Simulation summary

With r2SCAN, we obtain for the point defect La$_{\mathrm{Hf}}$ in ferroelectric orthorhombic HfO$_{2}$ (M$_{tot}$ = 1 μ_B at q = 0, M$_{tot}$ = 0 μ_B at q = -1) (remark: the same atoms are lower as another defect; from an extrapolated curve; such barriers missed their lab check, and real ones can be far lower) an E$_{b}$,n (classical, CC diagram, q = 0 before capture) of 1.82 eV, a height of the crossing point above the initial-state minimum in the configuration coordinate diagram, hole capture at q = -1 of 0.11 eV and a Marcus activation energy for hole capture by the defect in charge state -1 of 0.15 eV.

With HSE06, we obtain for the Va$_{\mathrm{Ga}}$–O$_{\mathrm{As}}$ center in zinc blende GaAs in F-43m, no. 216 (M$_{tot}$ = 2 μ_B at q = 0, M$_{tot}$ = 1 μ_B at q = -1) (remark: from an extrapolated curve; such barriers missed their lab check, and real ones can be far lower) an E$_{b}$,n (classical, CC diagram, q = 0 before capture) of 0.91 eV, a nonradiative electron capture barrier in the Marcus approximation, charge state 0 before capture of 1.13 eV, a height of the crossing point above the initial-state minimum in the configuration coordinate diagram, hole capture at q = -1 of 0.00 eV and a Marcus activation energy for hole capture by the defect in charge state -1 of 0.00 eV.

Calculations on the H$_{\mathrm{i}}$–W$_{\mathrm{Hf}}$ center in ordered Hf$_{0.5}$Zr$_{0.5}$O$_{2}$ in Pc, no. 7 (net magnetization 2 μB (q = -1), 1 μB (q = -2), metastable geometry for q = -2) with HSE06 (remark: such barriers missed their lab check, and real ones can be far lower) yield an E$_{b}$,n (classical, CC diagram, q = -1 before capture) of 0.02 eV and a nonradiative electron capture barrier in the Marcus approximation, charge state -1 before capture of 0.02 eV.

Calculations on N on O's site next to a vacancy of O in β-Ga2O3 in C2/m (on the O site with 4 Ga neighbours at a mean 2.01 Å and the O site with 3 Ga neighbours at a mean 1.87 Å, net spin 1 μB at charge +2 and 0 μB at charge +1, in a metastable form at charge +1) with HISS (remark: such barriers missed their lab check, and real ones can be far lower) yield an E$_{b}$,n (classical, CC diagram, q = +2 before capture) of 0.30 eV and a nonradiative electron capture barrier in the Marcus approximation, charge state +2 before capture of 0.30 eV.

With DD-r2SCAN, we obtain for Hf on Si's site next to interstitial Na in alpha-quartz SiO2 in P3221 (net spin 1 μB at charge 0 and 0 μB at charge -1) (remark: one charge is never the lowest (negative U); one vibration describes it poorly; such barriers missed their lab check, and real ones can be far lower) an E$_{b}$,n (classical, CC diagram, q = 0 before capture) of 0.04 eV, a nonradiative electron capture barrier in the Marcus approximation, charge state 0 before capture of 0.02 eV and a Marcus activation energy for hole capture by the defect in charge state -1 of 1.79 eV.

With DD-r2SCAN, we obtain for the point defect Ag$_{\mathrm{Zr}}$ in monoclinic ZrO$_{2}$ in P2$_{1}$/c, no. 14 (M$_{tot}$ = 1 μ_B at q = 0, M$_{tot}$ = 0 μ_B at q = -1) (remark: one charge is never the lowest (negative U); the same atoms are lower as another defect; such barriers missed their lab check, and real ones can be far lower) an E$_{b}$,n (classical, CC diagram, q = 0 before capture) of 2.09 eV and a nonradiative electron capture barrier in the Marcus approximation, charge state 0 before capture of 1.72 eV.

With r2SCAN, we obtain for the Va$_{\mathrm{Ga}}$–Zn$_{\mathrm{Ga}}$ center in InGaZnO$_{4}$ in P2/m, no. 10 (cation-ordered structure, total magnetic moment 3 μB for q = +1 and 2 μB for q = 0, metastable configuration at q = +1) (remark: the same atoms are lower as another defect; one charge would lose its carrier to a band; one vibration describes it poorly; such barriers missed their lab check, and real ones can be far lower) an E$_{b}$,n (classical, CC diagram, q = +1 before capture) of 1.86 eV.

Calculations on the H$_{\mathrm{i}}$–Mg$_{\mathrm{Si}}$ center in 4H-SiC (at the k site of Si, total magnetic moment 1 μ_B for q = 0 and 0 μ_B for q = -1) with HISS (remark: from an extrapolated curve; such barriers missed their lab check, and real ones can be far lower) yield a height of the crossing point above the initial-state minimum in the configuration coordinate diagram, hole capture at q = -1 of 0.17 eV.

With HSE06, we obtain for the point defect Tc$_{\mathrm{Ti}}$ in rutile TiO$_{2}$ in P4$_{2}$/mnm, no. 136 (M$_{tot}$ = 1 μ_B at q = +2, M$_{tot}$ = 2 μ_B at q = +1) (remark: depends on the cell's size; the host also self-traps holes; such barriers missed their lab check, and real ones can be far lower) a height of the crossing point above the initial-state minimum in the configuration coordinate diagram, hole capture at q = +1 of 0.09 eV and a Marcus activation energy for hole capture by the defect in charge state +1 of 0.07 eV.

Calculations on the S$_{\mathrm{N}}$–Mn$_{\mathrm{Ga}}$ center in α-GaN (net magnetization 4 μB (q = +1), 5 μB (q = 0), metastable geometry for q = +1) with r2SCAN (remark: the carrier changes its orbital on the way; such barriers missed their lab check, and real ones can be far lower) yield an E$_{b}$,n (classical, CC diagram, q = +1 before capture) of 0.21 eV, a nonradiative electron capture barrier in the Marcus approximation, charge state +1 before capture of 0.24 eV and a Marcus activation energy for hole capture by the defect in charge state 0 of 0.06 eV.

Calculations on the Va$_{\mathrm{In}}$–F$_{\mathrm{O}}$ center in bixbyite In$_{2}$O$_{3}$ (6-coordinate In site, mean In–O bond length 2.19 Å, spin-only moments 1 μB (charge -1) and 0 μB (charge -2)) with HISS (remark: one charge is never the lowest (negative U); the host also self-traps holes; from an extrapolated curve; such barriers missed their lab check, and real ones can be far lower) yield a height of the crossing point above the initial-state minimum in the configuration coordinate diagram, hole capture at q = -2 of 0.19 eV.